DFT results

formula  case  theory  remark  change in ionisation energy from the bare film (from the bulk band edge, mean of both faces) [eV]
slab model of the orthorhombic Pca21 HfO$_{2}$ (011) surface (free-standing, 8 cation layers)  bulk P ∥ c, 1×2 cell, 1 × [F⁻(ads) on the +P face, substitutional F_O on the −P face] per 74 Å² cell  one-shot HSE06 on r2SCAN+rVV10 orbitals and geometries  not checked against measurements; the bare film is only metastable  1.12
isolated slab with 6 metal-atom layers built from bulk P42/nmc Hf$_{0.5}$Zr$_{0.5}$O$_{2}$ in the (001) orientation  cations ordered in alternating Hf and Zr planes, 2 HF added to each face of the 26 Å² surface cell, Miller indices for a 3.6 × 3.6 × 5.2 Å cell  HSE06 on r2SCAN+rVV10 geometries  not checked against measurements; the bare film is only metastable; it may have no barrier to the lower form; sensitive to the arrangement of H; only metastable  -0.14